1. Ti2Fe2Rh2InAl (P-4m2, tetragonal): DFT (r2SCAN) B_0 202 GPa
2. MnPt4Ni3 intermetallic (I4/mmm, tetragonal): PET-OMat-S (machine-learned potential) mean atomic volume 13.6 Å³ per atom
3. magnesium rhodium palladium germanide Mg4RhPdGe2 (P-6m2, hexagonal): SG4 mean atomic volume 17.3 Å³ per atom
4. ytterbium indium oxide YbIn2O4 (C2/m, monoclinic): DFT (r2SCAN) mean atomic volume 14.5 Å³ per atom
5. europium selenide EuSe2 (I4/mmm, tetragonal): DFT (PBEsol) (remark: doubtful) DOS within ~0.2 eV of E_F 1.889 states/eV per atom
6. Mn4GaC2As (P-6m2, hexagonal), under 1.5 GPa pressure: DFT (LDA) total magnetic moment per atom 0.80 μ_B/atom
7. magnesium mercury zinc telluride MgHg2ZnTe4 (Pmm2, orthorhombic), uniaxial [001] strain of -3%: hybrid DFT (HSE06) electron effective mass 0.09 m₀
8. europium tin zinc telluride Eu3SnZnTe5 (R3m, rhombohedral): HISS largest local magnetic moment (spin contribution) 6.974 Bohr magnetons
9. inverse spinel Mg2TiO4 (Imma, orthorhombic), +3% equibiaxial strain in (010): rigid-ion Morse (force field) mean atomic volume 11.5 Å³ per atom
10. Ce4Pt3AuIn2 (Amm2): DFT (PBEsol) mean atomic volume 22.6 Å³ per atom
11. W2Rh2CoAl5 intermetallic (P1, triclinic), Cm-ordered: hybrid DFT (HSE06) calculated band gap 0.00 eV
12. vanadium cobalt silicide VCoSi (Pnma, orthorhombic): DFT (PBEsol) DOS within ~0.4 eV of E_F 0.750 states/eV per atom